[r²SCAN+rVV10] C5H5AgO4 (C2/c, No. 15): atomic volume = 10 Å^3/atom
[r²SCAN+rVV10] RaClF (P4/nmm, No. 129): atomic volume = 25 Å^3/atom
[r2SCAN meta-GGA] Ca5P9 (Fdd2, No. 43): atomic volume = 22 Å^3/atom
[r2SCAN meta-GGA] LuHPo (P-6m2, No. 187): atomic volume = 20 Å^3/atom
[r2SCAN meta-GGA] Cu5Zn (C2/m, No. 12): atomic volume = 12 Å^3/atom
[r2SCAN meta-GGA] YCo3Si2 (Imma, No. 74): atomic volume = 13 Å^3/atom
[r2SCAN meta-GGA] YScCuZn (F-43m, No. 216): atomic volume = 20 Å^3/atom
[r²SCAN+rVV10] Cs3La3CeS8 (R-3m, No. 166): atomic volume = 34 Å^3/atom